Relaxed structures from a DFT study of the gas-phase insertion SiH2Cl2 + GeH2 → GeH2ClSiH2Cl

They can include metastable forms and fragments. Learned potentials proposed many of the starting structures.

A free molecule (2 Cl, 1 Ge, 4 H and 1 Si atoms, singlet), relaxed in ωB97X-D3(BJ):
8
pbc="F F F"
Cl 0.692 0.44 2.572
Si -0.197 0.889 0.77
H -1.652 1.054 0.985
H 0.392 2.143 0.248
Ge 0.223 -0.899 -0.71
H 1.707 -1.098 -1.039
H -0.413 -2.226 -0.278
Cl -0.753 -0.302 -2.548

The reactants' complex (2 Cl, 1 Ge, 4 H and 1 Si atoms, singlet), relaxed in ωB97X-D3(BJ):
8
pbc="F F F"
Cl -1.633 -0.325 0.243
Si -0.107 0.295 -1.03
H 0.568 -0.901 -1.549
H 0.724 1.277 -0.325
Cl -1.039 1.229 -2.591
Ge 0.086 -1.043 2.095
H 0.315 0.515 2.315
H 1.087 -1.046 0.841
